Calculated properties

Calculations on the (010) Al1 Co2 Cu1 Pt4 surface (Cm) (slab thickness = 5.4 Å) with EAM (force field) yield a surface energy of 2.4 J/m2. Calculations on the (001) Bi5 Se8 surface (F4̄3m) (slab thickness = 6.0 Å) with PET-OMat-S (machine-learned potential) yield a surface energy of 0.1 J/m2. With r2SCAN+SOC, we obtain for the (101̄1) Ge2 Mg2 Rh3 surface (R3̄m) (slab thickness = 10.9 Å) (remark: doubtful: it includes the strain energy of another functional's geometry) a surface energy of 1.6 J/m2. With HISS, we obtain for the (110) MgAgAs-type LuPtSb surface (slab thickness = 13.7 Å) (remark: doubtful: it includes the strain energy of another functional's geometry) a surface energy of 1.4 J/m2. With r2SCAN+SOC, we obtain for the (112̄0) Mo1 N1 Ta1 surface (R3m) (slab thickness = 4.4 Å) (remark: doubtful: it includes the strain energy of another functional's geometry) a surface energy of 2.7 J/m2. With PET-OMat-S (machine-learned potential), we obtain for the (112̄0) Au1 Co1 In2 Sb2 surface (R3̄m) (slab thickness = 8.9 Å) a surface energy of 0.6 J/m2. Calculations on the (101̄0) Li1 Rh1 Se2 surface (P3̄m1) (slab thickness = 13.0 Å) with r²SCAN yield a surface energy of 0.8 J/m2. With r²SCAN, we obtain for the (010) surface of MgPt2Si2 (C2/m) (3.4 Å film) a surface energy of 1.9 J/m2. Calculations on the (100) Ni2 Si2 Zr1 surface (I4/mmm) (slab thickness = 11.2 Å) with r2SCAN+rVV10 yield a surface energy of 2.7 J/m2. With HISS, we obtain for the (10-10) surface of NiAs-type CoS (P63/mmc) (5.7 Å film) (remark: doubtful: it includes the strain energy of another functional's geometry) a surface energy of 0.7 J/m2. Calculations on the (010) Ca5 La1 N4 surface (C2/m) (slab thickness = 7.2 Å) with PET-OMat-S (machine-learned potential) yield a surface energy of 0.7 J/m2. Calculations on the (110) Au2 Ba1 surface (I4₁/amd) (slab thickness = 7.8 Å) with HSE06 (remark: doubtful: it includes the strain energy of another functional's geometry) yield a surface energy of 0.4 J/m2. Calculations on the (010) La2 N4 W1 surface (Fddd) (slab thickness = 10.6 Å) with HSE06 yield a surface energy of 1.3 J/m2. With BEEF-vdW, we obtain for the (100) Ga5 Mn2 surface (P4/mbm) (slab thickness = 13.0 Å) (remark: doubtful: it includes the strain energy of another functional's geometry) a surface energy of 1.1 J/m2. Calculations on the (001) Ag1 Al1 Cu2 surface (Pmmn) (slab thickness = 14.0 Å) with GAM (remark: doubtful: it includes the strain energy of another functional's geometry) yield a surface energy of 1.2 J/m2. With HSEsol, we obtain for the (110) Mo1 Ti5 surface (P1̄) (slab thickness = 10.5 Å) (remark: doubtful: it includes the strain energy of another functional's geometry) a surface energy of 2.6 J/m2. With r2SCAN+SOC, we obtain for the (112̄0) Mg2 Rh1 Sr1 surface (R3m) (slab thickness = 11.5 Å) (remark: doubtful: it includes the strain energy of another functional's geometry) a surface energy of 0.8 J/m2. Calculations on the (010) F6 In1 Ti1 Tl1 surface (Cm) (slab thickness = 6.0 Å) with HSE06 yield a surface energy of 0.0 J/m2. Calculations on the (010) Mg1 Se1 Te3 Zn3 surface (Cm) (slab thickness = 8.5 Å) with r2SCAN+D3(BJ) (remark: doubtful: it includes the strain energy of another functional's geometry) yield a surface energy of 0.4 J/m2. Calculations on the (001) surface of RhGeTe (Pbca) (11.5 Å film) with PET-OMat-S (machine-learned potential) yield a surface energy of 0.7 J/m2. With PBEsol, we obtain for the (112̄0) C2 Sb1 Si1 Ti4 surface (P6̄m2) (slab thickness = 7.8 Å) a surface energy of 2.1 J/m2. With PBEsol, we obtain for the (100) In1 La2 Rh2 surface (P4/mbm) (slab thickness = 3.8 Å) a surface energy of 1.1 J/m2. With HSE12s, we obtain for the (101) Ca1 Fe2 Si2 surface (I4/mmm) (slab thickness = 3.6 Å) (remark: doubtful: it includes the strain energy of another functional's geometry) a surface energy of 1.5 J/m2. With SOGGA, we obtain for the (100) Cr2 O8 Sr3 surface (C2) (slab thickness = 12.9 Å) (remark: doubtful: it includes the strain energy of another functional's geometry) a surface energy of 0.7 J/m2.